| Formula | Case | Theory | Remark | Result |
|---|---|---|---|---|
| dissociation of adsorbed AlClF<sub>2</sub> into AlClF* and F* on Al-terminated RuAl(100) | - | rev-vdW-DF2 | this method missed its lab check | intrinsic activation energy of the surface step, from the adsorbed reactant 1.14 eV; TS energy vs. gas-phase reactant -1.64 eV |
| the second transition state in the aqueous cleavage of the Si-O bond of SiF3-OB(OH)3⁻ (a cluster model of borosilicate glass) by water (helped by H3PO4) | 3 further explicit waters, etchant at 1 mol/L, associative path; at this point: H transfer | B3LYP-D4/C-PCM | - | d(Si–O) for the bond to the leaving group 1.646 Å; modulus of the imaginary frequency ω<sub>i</sub> 515 cm-1 |